{"formula": "TiSe2Cl2", "sg": "P-1", "xc": "HSE06+D3", "calculated band gap [eV]": 1.82}
{"formula": "Sc3Co6In2Ga", "sg": "C2/m", "xc": "LDA", "calculated band gap [eV]": 0.00}